Computed values

cubic dicalcium stannide (Fm-3m, No. 225) by r2SCAN + SOC (remark: The undoped crystal's own electrons and holes change the coefficient by 10 μV/K or more up to 10¹⁸ per cm³ at 600 K and up to 10²⁰ at 900 K, and the second set's often at heavier doping and lower temperature too. Those values, of which some even have their sign reversed, hang on the gap, and on giving electrons and holes the same relaxation time. r2SCAN usually makes a gap too narrow. HSE06 gives these bands a gap of 0.93 eV) => intrinsic carrier concentration at 600 K 1.5e+17 cm^-3, intrinsic carrier concentration at 900 K 4e+18 cm^-3